compound; symmetry; system; method; remark; result
hexagonal La2O3; P-3m1; interstitial Zn; HSE06; -; "d_min(Zn–O), q = +2 1.96 Å; d_min(Zn–O), q = -3 2.08 Å"
rutile TiO2; -; (111) film at +3% biaxial strain, space group Cc, the ideal rutile cell's axes a ≤ b, single domain at 0 K and fixed strain; r2SCAN+rVV10 with PBEsol's Born charges and ε∞; "this method missed its lab check; functionals disagree on how polar it is; the cell is polar, so this may be a frozen ferroelectric's response; undoped rutile TiO2 comes out much too soft"; "⟨εs⟩ 213; out-of-plane static κ 197; static κ along the a axis 151; b-axis static dielectric constant 151; static k value in the c direction 337"
Pt(cod) adsorbed on Pt(111); -; cod: 1,5-cyclooctadiene; r2SCAN+rVV10//rev-vdW-DF2; the same calculation in rev-vdW-DF2 missed its lab check; formation energy (reference species: Pt(s), CH4(g), H2(g)) 6.68 eV
decomposition of surface-bound CH3CH2CH2CH2 to surface-bound CH3CH2CH2CH and hydrogen adatom on Ru(0001); -; -; rev-vdW-DF2; -; "C–H distance in the transition state, breaking bond 1.55 Å; magnitude of the imaginary frequency at the transition state in the rigid-slab approximation 825 cm^-1; net adsorbate charge at the transition state from Bader analysis -0.32 e; change in forward activation energy on including zero-point energy -0.15 eV"
Ge; -; point defect O_i; r2SCAN with HSE06 band edges; "a further charge may be stable; a lower state may be missing; this method missed its lab check"; single stable charge state of the dopant 0.00 e
LaNiAsO; P4/nmm, tetragonal; r2SCAN structure; HSE06 + Boltzmann transport with a constant mean free path; not checked against measurements; "transverse Lorentz-force magnetoresistance Δρ/ρ (mean over three axes, B × MFP = 100 T nm) 0.34 %; transverse Lorentz-force magnetoresistance Δρ/ρ (mean over three axes, B × MFP = 1000 T nm) 27 %; orbital magnetoresistance with field parallel to current (average of three axes, B times mean free path = 100 T nm) 0.18 %; orbital magnetoresistance with field parallel to current (average of three axes, B times mean free path = 1000 T nm) 11 %"
elementary step CH3C* → CH3* + C* on the Si termination of C49-TiSi2(021) in the a < c < b cell setting; -; -; harmonic transition-state theory on RPBE//rev-vdW-DF2; -; "log10 of the forward rate constant in s⁻¹ at 200 °C -2.1; log10 of the forward rate constant in s⁻¹ at 300 °C 0.5; log10 of the forward rate constant in s⁻¹ at 400 °C 2.4; log10(k_rev/s⁻¹) at 300 °C, per site at unit coverages -1.4"
V_O with added H near the a-Al2O3/a-InGaZnO4 interface; -; 1.6 Å into the amorphous InGaZnO4 from interface 2; HISS; "one site in one model; not checked against measurements"; binding energy Eb referenced to an isolated H atom, positive for a bound state, for the Fermi level at the conduction band minimum of amorphous InGaZnO4 2.56 eV
m-HfO2; -; palladium hopping between interstitial positions, path: the lowest for long-range travel within one plane, charge +2; r2SCAN; not checked against measurements; "diffusion barrier 3.71 eV; migration volume ΔVm = ∂Em/∂P 13.7 Å3; biaxial strain sensitivity of the activation energy for migration, (001) plane, tension positive 172 meV/%; change in migration barrier per unit tensile strain, uniaxial stress along [100] -41 meV/%"
hydrogen-passivated Si(100)-2×1 surface with a single H on every dimer atom; -; "O atom (in C5H9O2; bonded to H and C; donating an H bond to O) of reacted acetylacetone (enol) (turned into C5H9O2 (with H from the slab, on Si)), coverage 0.85 per nm²"; PBEsol ΔSCF on r2SCAN+rVV10 geometries; other products may be lower; O 1s BE (vs. E_vac of the adsorbate-free surface, one-point calibration to experiment) 537.33 eV
gaseous BI2; -; name: boron diiodide; PBE0-D3(BJ)//ωB97X-D3(BJ); -; adiabatic ionisation energy 6.89 eV
freestanding (101)-oriented Hf0.5Zr0.5O2 thin film 8 cation layers thick, cut from the ferroelectric orthorhombic Pca2_1 phase; -; polar axis c, Hf and Zr in alternate planes, with 2 × (F⁻ added on the positive face and O replaced by F on the negative face) per 37 Å² cell; r2SCAN+rVV10; "not checked against measurements; it may have no barrier to the lower form; only metastable"; "ΔE_vac (P+ surface minus P− surface) -1.15 eV; ionisation energy minus that of the adsorbate-free film (taken from the bulk valence band edge, mean of both sides) 0.06 eV"
Ta2Si; I4/mcm, tetragonal; Ta–Si vacancy pair; r2SCAN; this method missed its lab check on diffusion in compounds; defect formation energy (effective), E_f^eff, for the on-stoichiometry crystal at 300 °C 5.27 eV
an extra Al atom in hydrogenated amorphous silicon nitride (SiN:H) with 20% H; -; charge +1, mean over cells; r2SCAN+rVV10 on r2SCAN geometries; "not checked against measurements; the glass is a bond-switching model; may be too low, as a lower state was found; a lower path may be missing; the guest binds to a flaw of the glass in some cells"; energy barrier to migrate 10 Å from the most stable site 3.77 eV
the reaction SiH3CH2CHCH2* → CH2CHCH2* + SiH3* on Co/Si-terminated CoSi(100); -; -; RPBE//rev-vdW-DF2; not checked against measurements; reaction energy at infinite separation of the adsorbed species -0.10 eV
polar orthorhombic (Pca21) HfO2 with La on 6.25% of the cation sites and compensating vacancies on 1.56% of the O sites; -; (001) film at -2% biaxial strain, one quasi-random Hf30La2O63 cell, single domain, axis 1 the long one and 3 along the polarization as counted from fluorite; LDA; not checked against measurements; "elastic modulus C11 439 GPa; elastic modulus C22 379 GPa; elastic modulus C33 411 GPa; elastic modulus C23 151 GPa; elastic modulus C13 153 GPa; elastic modulus C12 193 GPa"